{"compound": "Si-terminated bare CoSi2(111) surface (outermost trilayer Si-Co-Si)", "system": "N atom (bonded to 2 C and Hf, and to Si of the surface; one of 3 alike) of intact adsorbed HfCp(NMe2)3, coverage = 0.91/nm2", "method": "r2SCAN on r2SCAN+rVV10 geometries", "remark": "partly dissociated, with a bond stretched by over 18%", "range of the initial-state N 1s shifts over the like atoms (highest less lowest) [eV]": 0.07}